{"compound": "3C-SiC", "space_group": "F-43m", "system": "V on Si's site, charge +1, no free-carrier scattering", "method": "r2SCAN + T-matrix and Boltzmann transport", "remark": "this method missed its lab check on dopants that give free carriers; the defect's scattering is probably a little low; may not be converged in the phonon mesh", "defect concentration at which κ_latt(300 K) is 10% below its defect-free value [cm⁻³]": 7.7e+18, "defect concentration at which κ_latt(300 K) is 50% below its defect-free value [cm⁻³]": 1.6e+20}